DFT results

Compound  Symmetry  Case  Theory  Result
CsUTiTe5  Pmma, #51  +0.8% biaxial strain in the (001) plane  DFT-PBEsol  electronic density of states near the Fermi level (within about 0.4 eV) 0.915 states/eV per atom; electron spin polarization in an energy window around E_F 61.09 %; maximum site-projected spin moment 1.712 μ_B; half-trace of the in-plane stress tensor (compression negative) 0.512 GPa
Zr2NiSi  Amm2, #38  -  DFT-PBEsol  electronic density of states near the Fermi level (within about 0.4 eV) 1.037 states/eV per atom; total-energy difference E − E(ordered Pmma) -61.95 meV/atom